DFT results

| Compound | System | Method | Remark | Result |
|---|---|---|---|---|
| amorphous indium-zinc oxide (2:1 In:Zn) | O atom (neighbours In at 2.06 Å (which has 5 O), In at 2.17 Å (6 O), In at 2.20 Å (5 O), In at 2.27 Å (5 O); 2.39 Å from the defect) at an O vacancy holding one H (charge +1; as H on metal; the missing O was bonded to 4 In; nearest metals In at 1.9 Å, In at 2.1 Å, In at 2.4 Å, In at 2.6 Å and In at 3.3 Å) | LAK ΔSCF on r2SCAN geometries | not checked against measurements; a learned potential made the glass; without the cell's charged background, about 0.2 eV higher per unit of positive charge | ΔE_B(O 1s) with respect to the pristine-film O average 0.33 eV |
| amorphous In-Ga oxide (In:Ga = 1:5) | O atom (neighbours Ga at 1.86 Å (which has 4 O), Ga at 1.92 Å (5 O), In at 2.12 Å (5 O); 3.59 Å from the defect) at an O vacancy (charge 0; the missing O was bonded to 1 In and 2 Ga; nearest metals Ga at 1.5 Å, In at 1.8 Å, Ga at 2.3 Å, Ga at 3.2 Å and Ga at 3.4 Å) | r2SCAN ΔSCF | not checked against measurements; a learned potential made the glass | ΔE_B(O 1s) with respect to the pristine-film O average -0.15 eV |
| amorphous gallium-zinc oxide (1:1 Ga:Zn) | O atom (of a hydroxyl; neighbours Ga at 1.88 Å (which has 5 O), Zn at 2.12 Å (4 O); H at 0.970 Å; 0.97 Å from the defect) at interstitial H (charge +1; as a hydroxyl; nearest metals Ga at 2.4 Å, Zn at 2.7 Å, Ga at 2.8 Å, Zn at 2.8 Å and Ga at 3.4 Å) | HSE06 ΔSCF on r2SCAN geometries | a learned potential made the glass; without the cell's charged background, about 0.2 eV higher per unit of positive charge | ΔE_B(O 1s) with respect to the pristine-film O average 1.74 eV |
| hydroxylated m-ZrO2(-111) at a bridging OH coverage of 4.5 nm⁻² | O atom (in C9H17N2O3Zr; bonded to H and O; accepting an H bond from O, donating an H bond to O) of the adsorbed product of the step O-Zr(C5H5)(NMe2)2* + O3 → O-Zr(C5H5)(NMe2)(NMeCH2-OOOH)* (earlier: ZrCp(NMe2)3 binds at O-H and loses NMe2 as HNMe2), θ = 0.75 nm⁻² | PBEsol ΔSCF on r2SCAN+rVV10 geometries | not checked against measurements; the product may have lower forms; less sure, as electrons probably drifted into a level that the hole pulls down | O 1s core-level shift (CLS) from O bonded to O in the free O3 molecule -3.41 eV |